Computed values

the gas-phase reaction Al(C2H5)2(CH3) → Al(C2H5)2 + CH3 was studied in optB88-vdW//PBE0-D3(BJ) (remark: not checked against measurements), where its reaction enthalpy at 298 K equals 324.9 kJ/mol. the Ia-3 phase of In2O3 with tungsten incorporated at 3.12% of its indium sites (9.5×10²⁰ dopants per cm³) (periodic array of neutral dopants, site beside 6 O, at the undoped r2SCAN lattice, site symmetry 2, no spin-orbit coupling) was studied in HSE06 on r2SCAN geometries (remark: not checked against measurements; another form is close in energy, and other methods may prefer it; one dopant per cell can't show mixed charge states), where its number of free electrons per dopant equals 1.